First-principles data

single Ru adatom on Mo(110) with Ta in a quarter of its top layer by r2SCAN+rVV10 (remark: not checked against measurements; the added element's arrangement is assumed) => hopping diffusion barrier in the easiest direction 0.872 eV
single W adatom on the Cu(110) surface by r2SCAN+rVV10 (remark: this method missed its lab check on barriers; the adatom is metastable, as it's lower once it enters or rearranges the surface; functionals disagree on its spin) => hopping diffusion barrier in the easiest direction 0.103 eV, hopping diffusion barrier in the second easiest direction 1.729 eV, barrier for exchange with a surface atom 0.103 eV
single Co atom adsorbed on the Ru(0001) surface at a biaxial tensile strain of 1.5% by RPBE (remark: not checked against measurements) => hopping diffusion barrier in the easiest direction 0.275 eV